## orthorhombic CaGe2O5
r²SCAN results
mean linear thermal expansion (1000 K): 9.3 ppm/K
mean linear thermal expansion (1300 K): 9.5 ppm/K

## BCa3N3 in P4/mmm
r²SCAN results
mean linear thermal expansion (100 K): 5.8 ppm/K
mean linear thermal expansion (200 K): 10.4 ppm/K
mean linear thermal expansion (300 K): 12.1 ppm/K
mean linear thermal expansion (400 K): 12.8 ppm/K
mean linear thermal expansion (500 K): 13.2 ppm/K
mean linear thermal expansion (700 K): 13.6 ppm/K

## GeTe2 in I-42d
r2SCAN+rVV10 results
mean linear thermal expansion (100 K): 9.3 ppm/K
mean linear thermal expansion (200 K): 9.7 ppm/K
mean linear thermal expansion (300 K): 9.8 ppm/K
mean linear thermal expansion (400 K): 9.8 ppm/K
mean linear thermal expansion (500 K): 9.8 ppm/K
mean linear thermal expansion (700 K): 9.9 ppm/K

## Cd5S4Te in I-4m2
r2SCAN+rVV10 results
mean linear thermal expansion (100 K): -0.8 ppm/K
mean linear thermal expansion (200 K): 2.1 ppm/K
mean linear thermal expansion (300 K): 3.0 ppm/K
mean linear thermal expansion (400 K): 3.3 ppm/K
mean linear thermal expansion (500 K): 3.5 ppm/K
mean linear thermal expansion (700 K): 3.6 ppm/K

## SrGe4O9 in P321
r²SCAN results
mean linear thermal expansion (1000 K): 7.9 ppm/K
mean linear thermal expansion (1300 K): 8.0 ppm/K

## chalcopyrite silver thiogallate
r²SCAN results
mean linear thermal expansion (100 K): 2.9 ppm/K
mean linear thermal expansion (200 K): 6.1 ppm/K
mean linear thermal expansion (300 K): 7.2 ppm/K
mean linear thermal expansion (400 K): 7.7 ppm/K
mean linear thermal expansion (500 K): 7.9 ppm/K
mean linear thermal expansion (700 K): 8.2 ppm/K
expt.: linear thermal expansion coefficient 3.33 10⁻⁶/K (chalcopyrite, 301 K, average over axes, X-ray powder diffraction)

## orthorhombic magnesium germanium nitride in Pna21
r²SCAN results
mean linear thermal expansion (1000 K): 7.0 ppm/K
mean linear thermal expansion (1300 K): 7.1 ppm/K

## zircon (ZrSiO4)
r²SCAN results
mean linear thermal expansion (200 K): 2.0 ppm/K
mean linear thermal expansion (300 K): 2.9 ppm/K
mean linear thermal expansion (400 K): 3.4 ppm/K
mean linear thermal expansion (500 K): 3.8 ppm/K
mean linear thermal expansion (700 K): 4.2 ppm/K
mean linear thermal expansion (1000 K): 4.5 ppm/K
expt.: linear thermal expansion coefficient 4.6 10⁻⁶/K (zircon, ceramic, mean up to 1000 C)